Computed values

Formula	Symmetry	Case	Theory	Remark	Result	lab value
YInS<sub>3</sub>	No. 11	Va<sub>In</sub><sup>0</sup>, In-rich conditions	DFT-r2SCAN	-	defect formation enthalpy ΔH<sub>f</sub> 4.82 eV	-
La<sub>3</sub>Cu<sub>2</sub>Si<sub>3</sub>	No. 63	-	DFT-r2SCAN	-	modulus of rigidity 38 GPa; elastic modulus (E) 97 GPa	-
Zr2NiGe2	C2/m	-	DFT (LDA)	-	modulus of rigidity 87 GPa; elastic modulus (E) 222 GPa	-
Y<sub>4</sub>RuIn	No. 216	-	DFT-r2SCAN	-	lowest energy change on exchanging the positions of two dissimilar atoms 1.28 eV	-
RuSn	No. 221	-	DFT-r2SCAN	-	modulus of rigidity 67 GPa; elastic modulus (E) 180 GPa	-
ordered In<sub>1.75</sub>Ga<sub>0.25</sub>TeSe<sub>4</sub>	No. 82	-	DFT-HSE06	-	computed E<sub>g</sub> 2.10 eV	-
Ba<sub>3</sub>Sc<sub>2</sub>O<sub>6</sub>	No. 139	-	DFT-r2SCAN	-	theoretical density 5.38 g/cc; formation energy with respect to competing phases -11 meV per atom; E<sub>coh</sub> per atom 6.16 eV atom⁻¹	-
Ti2V2C3	R-3m	-	DFT-r2SCAN	-	⟨γ⟩_Wulff 2.22 J/m^2; percentage of total facet area from the dominant form in the equilibrium morphology 68 %; flatness of the crystal's equilibrium form 1; elongation ratio of the Wulff shape 1.02; sphericity of the Wulff shape 0.88; E<sub>f</sub> of a 5 nm nanoparticle -0.604 eV atom⁻¹	-
Ca16LuBi31O64	Cm	-	r2SCAN+rVV10	-	enthalpy of formation -1.95 eV atom⁻¹	-
MnGaSn	P4/nmm	-	DFT-r2SCAN	-	enthalpy of formation -0.08 eV atom⁻¹	-
LaTiTaO<sub>6</sub> (210) surface	No. 33	slab: large	the study of adsorption in HSE06+D4 (starting from r2SCAN's structures)	-	CO adsorption energy (HSE06+D4) -0.69 eV	-
Sc3GaN2	P63/mmc	-	r2SCAN+rVV10	-	computed E<sub>g</sub> 0.00 eV	-
CuCd2GaS4	Pmn21	-	DD-r2SCANH with spin-orbit coupling	-	excess of the smallest direct bandgap over the fundamental bandgap at the DD-r2SCANH level 0.00 eV	-
barium calcium tungsten oxide	No. 87	Va<sub>O</sub><sup>0</sup>, O-rich conditions	DFT-r2SCAN	-	defect formation enthalpy ΔH<sub>f</sub> 6.34 eV	-
HfPtZn	No. 62	-	DFT-r2SCAN	-	modulus of rigidity 26 GPa; elastic modulus (E) 73 GPa	-
AuBe4Cd3Sn8P16	I-4	-	DFT-r2SCAN	-	B<sub>0</sub> 73 GPa	-
Cu<sub>13</sub>Si<sub>2</sub>	No. 63	-	DFT-r2SCAN	-	theoretical density 8.47 g/cc; formation energy with respect to competing phases 16 meV per atom; E<sub>coh</sub> per atom 4.04 eV atom⁻¹; electronic density of states at the Fermi level N(E<sub>F</sub>) 0.29 per eV per atom	-
CaV<sub>4</sub>O<sub>6</sub> (051) surface	No. 11	-	r2SCAN+U	with the NH3 split	E<sub>ads</sub>(NH<sub>3</sub>) on a metal or metalloid ion -1.93 eV	-
AlSiCN	No. 156	Va<sub>N</sub><sup>0</sup>, N-rich conditions	DFT-r2SCAN	-	defect formation enthalpy ΔH<sub>f</sub> 6.16 eV	-
Ca<sub>3</sub>ZnMnO<sub>6</sub> (21-31) surface	No. 167	-	DFT-r2SCAN	-	surface energy 1.38 J/m^2	-
AgAlGeSe<sub>4</sub>	No. 82	-	G0W0 with spin-orbit coupling	-	computed E<sub>g</sub> 2.67 eV	AgAlGeSe4 (phase not stated): band gap 2.02 eV
ZrPt<sub>2</sub>In<sub>7</sub>	No. 139	-	DFT-r2SCAN	-	modulus of rigidity 37 GPa; elastic modulus (E) 100 GPa	-
rutile germanium(IV) oxide (110) surface	No. 136	-	G0W0@r2SCAN, with the vacuum from r2SCAN	-	G0W0 ionization potential 9.90 eV; E<sub>vac</sub> − E<sub>CBM</sub> (G_0W_0) 5.50 eV	-
A15 Mo<sub>3</sub>Ge (211) surface	No. 223	-	DFT-r2SCAN	-	surface energy 2.55 J/m^2	-